First-principles data

NiAl<sub>2</sub>S<sub>4</sub> (nickel aluminum sulfide) (#91) / r2SCAN meta-GGA / electron mass (in the ab plane): 7.4 m_e / electron mass (along c): 3.0 m_e
Pd<sub>5</sub>IrSe<sub>12</sub> (palladium iridium selenide) (#12) / r2SCAN+rVV10 / resistivity times mean free path along worst axis: 81.8 ×10⁻¹⁶ Ω m²
Rb<sub>3</sub>Sm<sub>2</sub>TmTe<sub>6</sub> (rubidium samarium thulium telluride) (#12) / r2SCAN+rVV10 / formation energy: -1.7 eV/atom
C15H17IO3 (P-1) / r2SCAN meta-GGA / r2SCAN gap without the coupling: 3.28 eV